Computed values

formula & symmetry & system & theory & remark & result \\
\hline
(100) HfF4 & - & ligand transfer F* + In(CH3)3 → CH3* + InF(CH3)2, which hands CH3 to a top Hf atom (originally bonded to 6 F), lateral cell area of 1.52 nm² & rev-vdW-DF2//r2SCAN+rVV10 & r2SCAN+rVV10 missed its lab check on barriers; a more strongly bound state lies off this path & overall barrier height with desorption, max(Ej − Ei) for state j after state i 1.76 eV \\
Pd2Si & P-62m & C trapped at a vacancy of Si, the lowest of the inequivalent Si sites, C next to 6 Pd & r2SCAN & not checked against measurements & interstitial C–vacancy binding energy without zero-point correction (positive = attractive) 0.59 eV; interstitial C–vacancy binding energy including zero-point energy (positive = attractive) 0.62 eV \\
CH3/Ir(211) with 1.6 acac nm⁻² preadsorbed & - & 1.82 nm² cell, acac: acetylacetonate & RPBE//rev-vdW-DF2 & the same calculation in rev-vdW-DF2 missed its lab check on clean surfaces; the layer has a lower arrangement that the search missed; the search may have missed a lower arrangement of the layer & ΔE_ads (negative for stable adsorption) -2.02 eV \\
a Ga vacancy with added 3 H near the interface of SiO2 on the polar faces of GaN & - & 3.3 Å into the GaN from interface 1, the Ga face, (0001), of GaN against SiO2 & r2SCAN & one site in one model; shallow levels aren't counted & equilibrium defect charge state across the full band gap of GaN 0.00 e \\